Calculated properties

Compound, Space group, Method, Magnetic moment per atom [Bohr magnetons per atom]
Pr₂SnPb₂, No. 127, DFT (PBEsol), 0.97